Simulation summary

formula, space group, system, functional, ionized Ge defect formation energy at E_F = E_CBM [eV]
Mg8Al11Sn8As27, I-4, Ge on Al's site, "derived from HSE06, and from a hydrogen-like model (on r2SCAN+rVV10's band mass), and from the study of a defect (r2SCAN+rVV10, against HSE06's band edges)", -0.27
As5 Mg2 Sn2 Tl1, "P1, no. 1", Ge_{Tl}, "derived from HSE06, and from a hydrogen-like model (on r2SCAN+rVV10's band mass), and from the study of a defect (r2SCAN+rVV10, against HSE06's band edges)", -0.63